compound	symmetry	case	method	surface energy γ [J m⁻²]
IrCoGe4	P4/mmm	(101) surface, 13.3 Å film	MACE-MPA-0 (machine-learned potential)	0.90